First-principles data

With r²SCAN, we obtain for Cu2GaMnSe4 in Aem2, no. 39 (remark: not the ground state; doubtful: it includes the strain energy of another functional's geometry) a relative energy vs. I-42m ordering of 5.098 meV/atom.

With GGA-PBEsol, we obtain for Ga3Al3P4As2 in P3m1, no. 156 a C13 of 40.09 GPa, a C33 of 161.5 GPa, a C44 of 40.64 GPa, a ν (Hill average) of 0.257, a HV (empirical estimate) of 7.006 GPa and a polycrystalline longitudinal sound velocity of 6.196 km s⁻¹.

With SOGGA11, we obtain for Cd6Rh2Pt in P-3m1, no. 164 a ΔHf of -0.1 eV per atom.

Calculations on Pb3Mg3S2Se4 in P-3m1, no. 164 with GGA-PBEsol yield a me* of 0.37 m_e.

With GGA-PBEsol, we obtain for Ba3Cu6SiGe2 in C2/m, no. 12 (C2/m order with 67% unlike pairs) a N(E) within ~0.4 eV of EF of 0.453 states/eV per atom.

Calculations on CdScPdNi in F-43m, no. 216 with r²SCAN yield a N(E) within ~0.2 eV of EF of 0.625 states/eV per atom, an average band velocity magnitude at EF of 5.539 10⁵ m/s, a Voigt–Reuss–Hill shear modulus of 25.91 GPa, a modulus of elasticity (Hill average) of 72.73 GPa, a C11 of 134.1 GPa and a C12 of 121.1 GPa.

Calculations on UGeSe in I4/mmm, no. 139 (+1.5% uniaxial strain along [001], other dimensions held) with r²SCAN yield a net magnetic moment μ of 0.7 Bohr magnetons per atom.

With r²SCAN, we obtain for Nb6MnMg in Pm-3, no. 200 (-2.4% uniaxial strain along [111]) a total energy per atom referenced to zero strain of 2.041 meV/atom and a uniaxial normal stress (compression negative) of -1.519 GPa.

Calculations on ZrTeFI in R3m, no. 160 with rVV10 yield a hole effective mass (harmonic mean over directions) of 0.845 m_e, a Voigt–Reuss–Hill shear modulus of 16.23 GPa, a modulus of elasticity (Hill average) of 42.55 GPa, a C11 of 95.83 GPa and a C12 of 49.65 GPa.

With r²SCAN, we obtain for Al4Se4TeS in Pmm2, no. 25 a calculated energy gap of 2.8 eV.

Calculations on PdS2O5 in C2/c, no. 15 with rev-vdW-DF2 yield a lattice parameter a of 11.59 angstrom, a unit cell dimension b of 6.278 angstrom, a c-axis length of 6.382 angstrom, a theoretical density of 3.584 g/cc, a mean NN distance of 1.604 angstrom and a conventional unit-cell parameter β of 90.24 °.

Calculations on CaO2 in I41/amd, no. 141 with r²SCAN (remark: doubtful) yield a N(E) within ~0.2 eV of EF of 0.053 states/eV per atom.

With LDA, we obtain for Zr3TiSb4 in P-3m1, no. 164 (remark: doubtful: it includes the strain energy of another functional's geometry) a relative energy vs. P3m1 ordering of 2.803 meV/atom.

Calculations on AuCu7 in Fm-3m with OFR2 yield a ΔHf of 0.0 eV per atom.

Calculations on CdSnO2 in Pmm2, no. 25 (at 16 GPa) with r²SCAN+D3(BJ) yield a V/N of 13 Å^3/atom.

Calculations on Ca4PSe2Cl in I4/mmm, no. 139 with r²SCAN (remark: doubtful) yield a me* of 0.42 m_e.